With LDA (VWN), we obtain for orthorhombic Ti2ZrHfAs2 (Cmcm) (remark: doubtful: it includes the strain energy of another functional's geometry) an energy of mixing ΔE_mix (reference states: ZrTiAs and HfTiAs, both in space group I4/mmm) of 0.824 meV atom⁻¹.